With PBE, we obtain for HfNb2VC4 [No. 160] ((0001) in-plane biaxial strain of +1%) a lattice constant a of 3.183 Å, a lattice constant c of 30.50 Å, a density of 8.626 g/cm³, a mean distance to the nearest neighbour of 2.215 Å, a shortest distance from Nb to its first shell of neighbours of 2.233 Å and a longest distance from Nb to its first shell of neighbours of 2.254 Å. With PBEsol, we obtain for In2AlAs2Sb [No. 156] ((0001) in-plane biaxial strain of -1.6%) a lattice constant a of 4.240 Å, a lattice constant c of 10.70 Å, a density of 5.265 g/cm³, a mean distance to the nearest neighbour of 2.571 Å, a shortest distance from Sb to its first shell of neighbours of 2.723 Å and a longest distance from Sb to its first shell of neighbours of 2.799 Å.